First-principles data

1. MgZnZr2Rh2 (Imma, No. 74): HSEsol calculated band gap 0.00 eV
2. MnFeCo2Ni8 (Fmm2, No. 42): GGA-PBEsol density of electronic states g(E) within roughly 0.4 eV on either side of the Fermi level 1.280 states/eV per atom, spin polarization P close to the Fermi level -34.89 %, Voigt–Reuss–Hill shear modulus 107.2 GPa, E_Hill 275.2 GPa, highest zone-center phonon frequency of the computed cell 318.7 cm⁻¹, maximum spin magnetic moment on a single atom 2.729 μB
3. BaNiSn3 (I4mm, No. 107): HSE (remark: without LO-TO splitting) maximum zone-center phonon frequency (no LO-TO splitting) 189 cm⁻¹
4. MgZrRh (P4/nmm): AM05 formation energy -0.51 eV atom⁻¹
5. LiLaSTe (P3m1): HISS calculated lowest direct bandgap 3.875 eV, harmonic average of the effective mass of holes over crystal directions 0.502 mₑ, Voigt–Reuss–Hill shear modulus 17.02 GPa, E_Hill 44.36 GPa, elastic constant C11 79.06 GPa, elastic constant C12 27.64 GPa
6. InAl3P3As (Amm2, No. 38): WC calculated band gap 1.25 eV
7. RuCu7 (P4/mmm, No. 123): r2SCAN+SOC V/N 11.8 Å^3/atom
8. NaMgRhH6 (F-43m, No. 216): mBEEF harmonic average of the effective mass of holes over crystal directions 0.819 mₑ
9. Rh2PdAuNi4Ge4 (I4mm, No. 107), under biaxial strain of +0.8% in the (001) plane: PET-OMAD-S (machine-learned potential) V/N 13.3 Å^3/atom
10. CuAuMg6Zn4 (Imm2, No. 44): SevenNet-0 (machine-learned potential) Debye temperature from elastic wave velocities 180.4 K
11. LiTaSe2 (P-6m2, No. 187): GGA-PBEsol CBM effective mass 0.54 mₑ
12. ZrTiBSe (R3m, No. 160): r²SCAN formation energy -1.08 eV atom⁻¹